Within optB86b-vdW, orthorhombic ZnRh₂Mo (space group Pmmm, no. 47) is found to have a near-Fermi-level density of states (DOS, window half-width ≈ 0.2 eV) of 0.725 states/eV per atom and an average v_F of 4.443 10⁵ m/s.